| Formula | Case | Method | Remark | Result |
|---|---|---|---|---|
| α-cristobalite SiO2(101) with 4.9 single silanols per nm² | etch step (*O)3SnF + HCl(g) → (*O)2SnClF···*OH (HCl adding across the Sn-O back bond; Sn in place of the reacting Si atom), 1.63 nm² cell | HSE06-D3(BJ)//r2SCAN+rVV10 | - | calculated E_gap (thin slab, incl. surface states, before reaction) 6.20 eV; slab HOMO energy vs. vacuum before the reaction step -9.18 eV; lowest unoccupied orbital energy of the initial slab on the absolute vacuum scale -2.97 eV; calculated electronic gap of the thin slab model at the TS geometry, counting surface states 5.74 eV; calculated electronic gap of the thin slab model with surface-bound products, counting surface states 5.82 eV |
| Si(110):H (1 H per top Si) | etch step (*Si)(*SiH)2SiH + HF(g) + HF(g) → (*Si)(*SiH)2SiF + HF(g) + H2(g) (HF replacing H, with a second HF as the proton's relay), cell area 1.25 nm² | r2SCAN+rVV10 | its k-points omit Γ, so the gap may be too wide | calculated E_gap (thin slab, incl. surface states, before reaction) 2.07 eV; calculated electronic gap of the thin slab model at the TS geometry, counting surface states 2.01 eV; calculated thin-slab E_gap incl. surface states after reaction and desorption of any volatile product 2.08 eV |